First-principles data

Calculations on cubic NaCs2AsF6 in Fm-3m with vdW-DF3-opt1 yield a volume of 17.2 Å³ per atom. Calculations on triclinic C2H6N10S2 in P-1 with HSE06+D3(BJ) yield a volume of 10.6 Å³ per atom.